DFT results

According to GGA-PBEsol, CoNi3Ge2Si2 [Pmm2] (-1.2% uniaxial strain along [010]) has a density of states within about 0.4 eV of the Fermi level of 0.379 states/eV per atom, an energy relative to the unstrained cell of 0.332 meV/atom and a uniaxial stress, positive in tension of -0.320 GPa.

At the r²SCAN level, Ni₂AgIn [P6̄m2, #187] shows a density of states within about 0.4 eV of the Fermi level of 0.686 states/eV per atom.

According to GGA-PBE, Lu₃Mn₃Ga₂Si [P6̄, #174] (AFM, alternating (0001) planes) has a density of states within about 0.4 eV of the Fermi level of 0.930 states/eV per atom and a largest spin moment on one atom of 2.683 μB.

At the GGA-PBE level, TaNb₂N₃ [P2₁/m, #11] (+2% strain along the [001] axis, no transverse cell relaxation) shows a density of states within about 0.4 eV of the Fermi level of 0.429 states/eV per atom.

At the optB86b-vdW level, Mo₃ReS₄Te₄ [Pm, #6] (biaxial ε∥ = +2.4%, (001) plane) shows a density of states within about 0.4 eV of the Fermi level of 0.398 states/eV per atom.

At the PBE+D3(BJ) level, WMoTe₄ [P2₁/m, #11] (uniaxial [100] strain of +1.5%) shows a density of states within about 0.4 eV of the Fermi level of 0.351 states/eV per atom, an energy relative to the unstrained cell of 2.261 meV/atom and a uniaxial stress, positive in tension of 1.973 GPa.

According to optB88-vdW, Hf₂TiNbN₄ [Pmn2₁, #31] has a density of states within about 0.4 eV of the Fermi level of 0.367 states/eV per atom.

At the r²SCAN level, Ti₃B₂Si [P6₃/mmc, #194] (biaxial ε∥ = -0.8%, (0001) plane) shows a density of states within about 0.4 eV of the Fermi level of 0.512 states/eV per atom.